compound & system & method & remark & thermodynamic transition level ε(+5/+3) relative to the valence band maximum of amorphous In$_2$O$_3$ [eV] \\
\hline
substitutional carbon (C_O) with additional fluorine near the a-HfO$_2$/a-In$_2$O$_3$ heterointerface & 2.3 Å into the amorphous In2O3 from interface 1 & r²SCAN & one site in one model; one charge is only metastable; the glass itself may hold the carrier; includes a wider rearrangement of the stack; an unsure charge correction; its depth differs with its charge; the same calculation in HSE06 missed its lab check & 1.76 \\